We ran LAK on r2SCAN geometries on an O atom (bonded to 1 In and 3 Zn; 3.74 Å from the defect) at interstitial H (charge +1; as a hydroxyl; nearest metals Zn at 2.3 Å, In at 2.6 Å, In at 2.7 Å, In at 2.8 Å and In at 2.9 Å) in amorphous phase of In-Ga-Zn-O with 5:1:3 cation stoichiometry (remark: such values missed their lab check; a learned potential made the glass; the sign means little, as η is near 1) and found that its ¹⁷O QCC (C_Q) is -1.94 MHz.

We ran ωB97M-V//ωB97X-D3(BJ) on the gas-phase reaction SiCl3(CH2CH2CH3) + Si(O)(OSiH3)3 → SiCl3(CH2CH2CH2) + Si(OH)(OSiH3)3 (second reactant: a molecular model of a non-bridging oxygen, which is an Si-O radical; surface modeled: silica) (remark: not checked against measurements) and found that its 298 K activation enthalpy for the doublet channel measured from the separated-reactant asymptote is -22.0 kJ mol⁻¹.

When a C atom (bonded to 3 H and C; one of 2 alike) of intact adsorbed acetylacetone (enol) on bare, unpassivated (-111) surface of the monoclinic polymorph of HfO2 (adsorption density 0.76 nm⁻²) is calculated with PBEsol ΔSCF on r2SCAN+rVV10 geometries (remark: its lab check passed, but had no case like this; at best metastable, as a reacted form is lower), the C 1s XPS peak position on a binding-energy scale zeroed at the adsorbate-free surface's vacuum level and calibrated with one measured line is 289.96 eV.

We ran optB88-vdW//r2SCAN+rVV10 on the reaction Ta(NMe2)5 → Ta(NMe2)4* + NMe2* (Ta(NMe2)5 = pentakis(dimethylamido)tantalum) at a full inhibitor layer of aniline (bound by aniline → C6H6N* + ½ H2; 2.0 per nm²) on bare (110) face of tungsten (in-plane cell area 1.48 nm²) (remark: not checked against measurements) and found that its transition-state level, with the zero of energy at the separated reactants is 0.51 eV, its activation energy from the adsorbed state is 1.78 eV and its transition-state destabilization by the inhibitor (positive if raised), inhibited minus uninhibited surface at their respective best sites is 2.46 eV.

When Er at the Zn position in IGZO (R3m) (ordered structure, +1 charge state) is calculated with r2SCAN + T-matrix (remark: not checked against measurements; the defect's scattering is probably a little low; a weak resonance can come from the cell's size; the real, disordered material conducts heat much less well), the ν_res for phonon scattering is 2.1 THz.

When SiMe3(OEt) adsorbed on dried amorphous SiO2, with strained, exposed Si and 1.4 free OH per nm² (molecular adsorbate, areal density 0.69 nm⁻²) is calculated with HSE06-D3//r2SCAN+rVV10 (remark: the same calculation in r2SCAN+rVV10 missed its lab check; one small patch, and a learned potential made the glass; the surface is metastable, as it has a lower form), the energy of adsorption, negative when adsorption is favorable is -1.62 eV.

We ran RPBE//rev-vdW-DF2 on the reaction SiF2N(CH3)2* → N(CH3)2* + SiF2* on Ni-terminated δ-Ni2Si(100) (axes b < a < c) and found that its transition-state energy relative to the adsorbed reactant is 1.26 eV.

We ran RPBE//r2SCAN+rVV10 on the etch step (*Si)2SiBr2 + Br(g) → (*Si)SiBr3 + *Si• (Br• breaking the Si-Si back bond; once the site has reacted with 1 Br2) on Si(100)(2×1)-Br, one Br atop each dimer atom (1.18 nm² slab cell) (remark: r2SCAN+rVV10 missed its lab check on barriers; a barrierless path may exist; a lower path may exist; includes the strain of a crowded layer; one ligand starts as a bridge to another atom; other bonds change too; semilocal DFT tends to lower or remove radicals' barriers; the saddle covers only part of the step; without the halogen atom's spin-orbit coupling) and found that its relative energy of the transition state, with the separated reactants as zero is 0.77 eV.

We ran DD-PBE0 on HSE06 geometries on a C interstitial defect in beta-trisilicon tetranitride (charge +3, spin 1/2, about Cs symmetry, nucleus: C with 3 N at 1.41 to 1.43 Å and 2 Si at 2.18 Å, part of the defect and with the most spin) and found that its ¹³C Fermi contact term a is 232 MHz, its dipolar part of the ¹³C hyperfine interaction, (A∥ − A_iso)/2 is 61.9 MHz and its ∫(ρ↑ − ρ↓) dV over the atom's Voronoi cell is 0.545 electrons.

When a (-201)-oriented freestanding β-Ga2O3 (C2/m) film 6 cation layers thick (indices based on a 12.2 × 3.0 × 5.8 Å unit cell, 2×1 supercell, coverage of 6 H2O per 45 Å² on each side) is calculated with r2SCAN on r2SCAN+rVV10 geometries (remark: not checked against measurements), the energy relative to the bulk β (C2/m) phase and free H2O at 0 K is -266.1 meV per cation.

When the gas-phase dissociation MoH2Cl4 → MoH2Cl3 + Cl is calculated with B2GP-PLYP-D3(BJ)//ωB97X-D3(BJ) (remark: not checked against measurements; the neutral has a lower form), the BDE at 0 K is 2.07 eV.

We ran transition-state theory on ωB97M-V//r2SCAN+rVV10 on the ligand transfer F* + GeCl4 → Cl* + GeFCl3, which hands Cl to a top Zr atom (originally bonded to 5 F and 3 O) on fluorinated (-111) surface of monoclinic ZrO2 with 18.0 F atoms per nm² (1.33 nm² slab cell) (remark: r2SCAN+rVV10 missed its lab check on barriers; a higher saddle may lie on the way; the products lie above the transition state; the starting site has a lower form; the surface is metastable, as it has a lower form) and found that its common logarithm of the reaction frequency per free site in s⁻¹ at 150 °C, gas supplied at 1 Torr is -3.5, its common logarithm of the reaction frequency per free site in s⁻¹ at 250 °C, gas supplied at 1 Torr is -2.7, its common logarithm of the reaction frequency per free site in s⁻¹ at 350 °C, gas supplied at 1 Torr is -2.2, its log10 of the rate constant (s⁻¹) from the adsorbed state at 150 °C is 2.0, its log10 of the rate constant (s⁻¹) from the adsorbed state at 250 °C is 3.8 and its log10 of the rate constant (s⁻¹) from the adsorbed state at 350 °C is 5.0.

When a free-standing (101) slab of tetragonal (P42/nmc) HfO2 with 6 cation layers (hkl for a 3.6 × 3.6 × 5.2 Å cell, bare, 1 × (Hf → Mg) and 1 V_O per 45 Å² cell, dopants mid-slab) is calculated with r2SCAN+rVV10 (remark: not checked against measurements; includes the doped film's leaving its phase), the mean CN_eff(Mg) is 5.6, the average bond length around magnesium is 2.123 Å, the mean QTAIM charge of Mg is 1.71 e, the min. V_O–Mg spacing is 2.36 Å and the avg. bond-vector change (far from dopants) is 0.55 Å.

We ran r2SCAN+rVV10//rev-vdW-DF2 on the reaction CCHCHC* → 2 CHC* on Ru(10-15) (remark: not checked against measurements) and found that its energy change of the surface reaction, each species adsorbed on its own is -0.63 eV.

When an W atom dissolved interstitially in amorphous W2N (inserted into the largest voids, then relaxed, average over sites) is calculated with r²SCAN (remark: this method missed its lab check; a learned potential made the glass; the glass settled further at some sites; single hops understate the barrier to diffusion), the minimum single-hop barrier is 1.68 eV and the solution energy at the saddle point of the lowest-barrier hop, relative to bulk W is 2.26 eV.

When the [Cu(C2H4NO2)(H2O)] species in an aqueous medium (distorted T-shaped, singlet, ligand bound by 1 amine N and 1 carboxyl O; ligand, in any protonation state: glycinate) is calculated with B3LYP-D4/C-PCM with no outer waters, the O–H bond length of the H with the most positive partial charge is 0.972 Å, the zero point energy EZP is 247.3 kJ mol⁻¹ and the coordination number of the Cu center is 3.